A neutral N atom on Si's site in strained Si(001)-2x1:H (−1.5% in-plane, negative for compression) (2.29 nm² cell) was studied in r2SCAN+rVV10 (remark: this method missed its lab check), where its energy of segregation from the ninth to the first atomic layer, with the H of that site evolved as ½ H2 gas, negative when favourable equals -1.40 eV.